Calculated properties

DFT (LDA) run on Co2Pd (P-3m1, trigonal), (11-20)-oriented surface, 6.4 Å film finished: average nearest-neighbor distance ⟨d_NN⟩ = 2.362 Å, film thickness (nucleus to nucleus) = 5.359 Å, smallest interatomic separation = 2.273 Å
DFT (LDA) run on GaInO3 (R3c, rhombohedral), neutral point defect V_Ga, 40-atom cell finished: total spin moment m_s of the cell = 3 μB, maximum local spin moment = 0.530 μB
DFT (LDA) run on Ge9Si (Cm), neutral Ge vacancy (site 6 of 9), 30-atom cell (remark: doubtful) finished: total spin moment m_s of the cell = 0.000 μB
DFT-PBE run on MoSi8W3 (Cmmm, orthorhombic), neutral point defect V_W (site 2 of 2), 36-atom cell finished: density of states within about 0.4 eV of the Fermi energy = 0.135 states/eV per atom
DFT-PBE run on MgCuAl2 (Cmcm), neutral Al interstitial, 32-atom cell, from the pure elements (remark: doubtful: it includes the strain energy of another functional's geometry) finished: formation energy E_f = 2.15 eV
DFT-PBEsol run on wurtzite AlAs (P63mc), (11-20) surface, 10.1 Å film finished: calculated band gap = 1.50 eV [experiment: bulk AlAs (F-43m): band gap = 2.15 eV (300 K)]
DFT-PBE run on AlGaPSb (R3m, rhombohedral) (remark: doubtful: the gap is so narrow that the bands may be inverted) finished: effective mass of electrons = 0.14 m_0
DFT-PBE run on C2N5Ti7 (C2/m, monoclinic), (001)-oriented surface, 13.2 Å film finished: density of states within about 0.2 eV of the Fermi energy = 0.340 states/eV per atom
DFT (LDA) run on Ga4Al3As7 (R3m), Sn substituting for Al (site 2 of 3), 1 in 9 (remark: doubtful: it includes the strain energy of another functional's geometry) finished: energy of substitution = 1.80 eV
DFT (LDA) run on CuAu-ordered AlAs2In, point defect Zn_In, 1 in 8 (remark: doubtful: it includes the strain energy of another functional's geometry) finished: energy of substitution = 0.55 eV
PBE+D3(BJ) run on In3PSb2 (P3m1, trigonal) (remark: doubtful) finished: density of states within about 0.4 eV of the Fermi energy = 0.065 states/eV per atom
PBE+D3(BJ) run on 1T-TiS2 (P-3m1), neutral Ti interstitial, under +1.5% of biaxial strain in the (0001) plane, 27-atom cell finished: maximum host-atom displacement = 0.114 Å
PBE+D3 run on GeO4Si (Pc, monoclinic), neutral point defect Ge_Si, 24-atom cell, from the pure elements (remark: doubtful: it includes the strain energy of another functional's geometry) finished: formation energy E_f = 3.37 eV
DFT-PBEsol run on AlAsGaSb (R3m, rhombohedral) finished: a-axis length = 4.188 Å, lattice parameter c = 20.53 Å
PBE+D4 run on Bi2SeTe2 (R-3m, rhombohedral), 2D sheet, 2 layers finished: hole conductivity effective mass (directional harmonic mean) = 0.284 m_0
DFT-r2SCAN run on AsGaInN (P3m1, trigonal) finished: a-axis length = 3.766 Å, lattice parameter c = 6.180 Å, density ρ = 5.981 g/cm^3, average nearest-neighbor distance ⟨d_NN⟩ = 2.137 Å, smallest interatomic separation = 1.954 Å